DFT results

[HSE06 ΔSCF on r2SCAN+rVV10 geometries] fluorinated monoclinic HfO2(001), with 7.6 bridging F per nm², F atom (in C4F5; bonded to C; one of 4 alike) of reacted hexafluorobutadiene (split into C4F5 (on Hf and O) and F (on Hf)), coverage 0.95 per nm² (remark: its lab check passed, but had no case like this; one of several forms of this termination; the surface is metastable, as it has a lower form; other products may be lower): core-level F 1s binding energy (from the vacuum level of the adsorbate-free surface, calibrated to one measured line) = 693.97 eV
[PBEsol ΔSCF on r2SCAN+rVV10 geometries] wurtzite ZnO(10-10) bearing 11.9 F per nm² after fluorination, F atom (bonded to C; one of 6 alike) of intact adsorbed hexafluoroacetylacetone (enol), θ = 0.75 nm⁻² (remark: its lab check passed, but had no case like this; the surface is metastable, as it has a lower form; at best metastable, as a reacted form is lower; a bond of the surface opens): core-level F 1s binding energy (from the vacuum level of the adsorbate-free surface, calibrated to one measured line) = 694.38 eV
[HSE06 ΔSCF on r2SCAN+rVV10 geometries] hydroxylated cubic bixbyite In2O3(111) (3.4 bridging OH/nm²), F atom (bonded to 3 In of the surface) of reacted MoF6 (split into F5MoO (with O from the slab, on In) and F (on In)), θ = 0.56 nm⁻² (remark: its lab check passed, but had no case like this; other products may be lower): core-level F 1s binding energy (from the vacuum level of the adsorbate-free surface, calibrated to one measured line) = 689.10 eV
[r2SCAN ΔSCF on r2SCAN+rVV10 geometries] amorphous Al2O3 with 7.2 F per nm², F atom (bonded to 2 Al of the surface; F-surface Al 1.90 to 1.91 Å) of reacted F2 (split into 2 × F (on Al)), coverage 0.90 per nm² (remark: its lab check passed, but had no case like this; one small patch, and a learned potential made the glass; the surface is metastable, as it has a lower form; other products may be lower): core-level F 1s binding energy (from the vacuum level of the adsorbate-free surface, calibrated to one measured line) = 691.71 eV
[r2SCAN ΔSCF on r2SCAN+rVV10 geometries] Si(100)-(2×1), with one Cl on each dimer atom, F atom (in F5Ta; bonded to Ta, and to Si of the surface) of reacted TaF5 (turned into ClF5Ta (with Cl from the slab, on Si)), coverage 0.85 per nm² (remark: its lab check passed, but had no case like this; other products may be lower): core-level F 1s binding energy (from the vacuum level of the adsorbate-free surface, calibrated to one measured line) = 692.19 eV
[PBEsol ΔSCF on r2SCAN+rVV10 geometries] AlN(10-10), with one F on each top Al and one H on each top N, surface F atom (bonded to Si of the adsorbate; accepting an H bond from N; 0.9 Å above the adsorbate-free surface's top heavy atom) beside reacted SiH2Cl2 (split into ClFH2Si (with F from the slab, with no bond to the surface) and Cl (on Al)), θ = 1.08 nm⁻² (remark: its lab check passed, but had no case like this; other products may be lower): core-level F 1s binding energy (from the vacuum level of the adsorbate-free surface, calibrated to one measured line) = 692.83 eV
[r2SCAN ΔSCF on r2SCAN+rVV10 geometries] pristine Al(111), F atom (bonded to Al of the surface; one of 2 alike) of reacted F2 (split into 2 × F (on Al)), θ = 0.91 nm⁻² (remark: its lab check passed, but had no case like this; other products may be lower): core-level F 1s binding energy (from the Fermi level, calibrated to one measured line) = 683.79 eV
[PBEsol ΔSCF on r2SCAN+rVV10 geometries] hexagonal La2O3 with a bare (0001) surface, F atom (in F5Mo; bonded to Mo; one of 2 alike) of reacted MoF6 (split into F5MoO (with O from the slab, on La) and F (on La)), θ = 0.83 nm⁻² (remark: its lab check passed, but had no case like this; other products may be lower; a little less sure, as it converged slowly): core-level F 1s binding energy (from the vacuum level of the adsorbate-free surface, calibrated to one measured line) = 690.31 eV